DFT results

crystal	symmetry	system	method	remark	result
SrSnS3	R-3, rhombohedral	vanadium incorporated on the Sn sublattice, substituted fraction x = 1/6	DFT-LDA	doubtful: it includes the strain energy of another functional's geometry	energy of substitution -0.78 eV
Ni5Ga4Al	P4/mmm, tetragonal	-	vdW-DF2	doubtful: it includes the strain energy of another functional's geometry	heat of formation -0.17 eV/atom
Ba3CaMg2	P4/mmm, tetragonal	-	r²SCAN+SOC	-	D(E) averaged from about 0.4 eV below to about 0.4 eV above E_F 1.083 states/eV per atom
Mg4RhNi	I422, tetragonal	neutral antisite Ni on the Mg sublattice (Ni_{Mg}), 24-atom simulation cell	r²SCAN	-	D(E) averaged from about 0.4 eV below to about 0.4 eV above E_F 0.537 states/eV per atom
Pd2NiTe6	P-31m	-	BEEF-vdW	-	D(E) averaged from about 0.4 eV below to about 0.4 eV above E_F 0.533 states/eV per atom
NbSi	P213, cubic	(001) slab, 7.5 Å slab	HSE	-	D(E) averaged from about 0.2 eV below to about 0.2 eV above E_F 0.428 states/eV per atom
Hf5S8Se2	P3m1	neutral S vacancy (site 2 of 8), 45-atom cell, from the pure elements	GGA-PBEsol	doubtful: it includes the strain energy of another functional's geometry	defect formation energy 3.87 eV
TiNb2C2	C2/c, monoclinic	Si incorporated on the C sublattice (Si_{C}), substituted fraction x = 1/12	r²SCAN	-	energy of substitution 3.40 eV
CrB-type LaGa	-	(100) slab, 6.7 Å slab	GGA-PBEsol	-	surface energy σ 1.12 J m⁻²
Ru2CoPtAl4	Cmmm, orthorhombic	neutral antisite Ru on the Pt sublattice (Ru_{Pt}), 32-atom simulation cell	DFT-LDA	-	D(E) averaged from about 0.4 eV below to about 0.4 eV above E_F 0.537 states/eV per atom; total spin moment per cell 0.000 Bohr magnetons; largest local spin magnetic moment μ_spin 0.001 Bohr magnetons
A15 Mo3Pt	Pm-3n, cubic	Ti incorporated on the Mo sublattice (Ti_{Mo}), substituted fraction x = 1/24	HSE	doubtful	energy of substitution -1.42 eV
SnHgSe2	R3m	-	HSE06+D3	-	a 4.197 Å; c 24.33 Å; crystal density 6.408 g/cm³; average nearest-neighbor distance 2.667 Å; mean Hg–neighbor distance (4 nearest neighbors) 2.652 Å
K2TlAgH4	Imm2, orthorhombic	-	HSE	-	mean K–neighbor distance (3 nearest neighbors) 2.903 Å
Ge7Si4C	Cm, monoclinic	neutral antisite Si on the Ge sublattice (Si_{Ge}) (site 5 of 7), 36-atom simulation cell	GGA-PBEsol	-	D(E) averaged from about 0.4 eV below to about 0.4 eV above E_F 0.095 states/eV per atom
CsKAs2P	Fmmm	Pb substituting for As, 1 in 12	GGA-PBEsol	doubtful: the moment doesn't fit the electron count, so bands are partly filled on this k-mesh	calculated HOMO-LUMO gap 0.000 eV
Ta3W4	I4/mmm, tetragonal	(001) slab, 11.3 Å slab	HSE	-	calculated energy band gap 0.00 eV